Calculations on SrCdSSe [R3m] with GGA-PBEsol yield a bulk modulus of 60 GPa.
With GGA-PBEsol, we obtain for Ir₅Ru₃ [P4/mmm] a bulk modulus of 374 GPa.
Calculations on LaRu2Al2 [I4/mmm] with HSE06 hybrid DFT (remark: doubtful: the cell is unstable against strain in DFT) yield a bulk modulus of 102 GPa.
Calculations on Cd₃HgS₂Se₂ [R3m] with HISS yield a bulk modulus of 59 GPa.
Calculations on B₄AsP₃ [Cm] with GGA-PBEsol yield a bulk modulus of 162 GPa.
With MACE-MPA-0 (machine-learned potential), we obtain for Zr₂VW [R-3m] a bulk modulus of 126 GPa.
Calculations on LaScS2 [R3m] with PET-OMat-S (machine-learned potential) yield a bulk modulus of 84 GPa.
With GGA-PBEsol, we obtain for BaSrAgGe [R3m] a bulk modulus of 18 GPa.
Calculations on BaAs₂P [C2/m] with r2SCAN meta-GGA yield a bulk modulus of 42 GPa.
With GGA-PBEsol, we obtain for IrCuSn₄ [P4/mmm] a bulk modulus of 97 GPa.
Calculations on Ba3SrSSe3 [Pmmm] with PET-MAD-S 1.6 (machine-learned potential) yield a bulk modulus of 42 GPa.
Calculations on MoNi₂Al [P4/mmm] with r2SCAN meta-GGA yield a bulk modulus of 214 GPa.
Calculations on Zr₂GaN [R3m] with MACE-MPA-0 (machine-learned potential) yield a bulk modulus of 145 GPa.
Calculations on TiZr₂Al [I4/mmm] with PET-MAD-S 1.6 (machine-learned potential) yield a bulk modulus of 93 GPa.
Calculations on TiNiCo₄ [F-43m] with GGA-PBEsol yield a bulk modulus of 200 GPa.
Calculations on V₃Nb [P4/mmm] with GGA-PBEsol yield a bulk modulus of 187 GPa.
Calculations on CaRuIrAs2 [I-4m2] with GGA-PBEsol yield a bulk modulus of 72 GPa.
Calculations on ScAlN₂ [P4/nmm] with r2SCAN meta-GGA yield a bulk modulus of 226 GPa.
With PET-OMAD-S (machine-learned potential), we obtain for Pb₂GeSi [I2₁2₁2₁] a bulk modulus of 44 GPa.
With GGA-PBEsol, we obtain for lonsdaleite (carbon) [P6₃/mmc] a bulk modulus of 451 GPa. Experimentally, C (diamond, Fd-3m) has a bulk modulus of 443 GPa (298 K).
Calculations on NbRuB [P-62m] with MACE-MPA-0 (machine-learned potential) yield a bulk modulus of 279 GPa.
With HSE06 hybrid DFT, we obtain for CaMg2Au2 [I4/mmm] a bulk modulus of 57 GPa.
Calculations on Zr₂TiCo₆Ge₃ [Immm] with GGA-PBEsol yield a bulk modulus of 194 GPa.
Calculations on LaInSe₂ [Amm2] with GGA-PBEsol yield a bulk modulus of 64 GPa.
With SevenNet-l3i5 (machine-learned potential), we obtain for K₃O₄F [I4/mmm] a bulk modulus of 20 GPa.
With HSE06 hybrid DFT, we obtain for Lu₂TiNbGe₂ [P-4m2] a bulk modulus of 107 GPa.
Calculations on MgCd₂HgS₄ [P3m1] with GGA-PBEsol yield a bulk modulus of 60 GPa.
With SOGGA, we obtain for Mo3Ni [Pm-3n] a bulk modulus of 277 GPa.
With GGA-PBEsol, we obtain for La2CuSi [Pmmm] a bulk modulus of 61 GPa.
Calculations on SrAl2O4 [Fd-3m] with MACE-MPA-0 (machine-learned potential) yield a bulk modulus of 157 GPa.
With HISS, we obtain for LaYPt₂ [Amm2] a bulk modulus of 96 GPa.
Calculations on RuTaO₄ [I4₁md] with HSE06 hybrid DFT yield a bulk modulus of 258 GPa.